r²SCAN run on monoclinic Y4NiAl [P2_1/m] finished: reflectivity at 450 nm = 50 %, reflectivity at 550 nm = 53 %, reflectivity at 633 nm = 53 %, reflectivity at 650 nm = 53 %